First-principles data

We ran HSE06 hybrid DFT on La2PSb [P4/mmm] and found that its formation enthalpy is -1.57 eV per atom.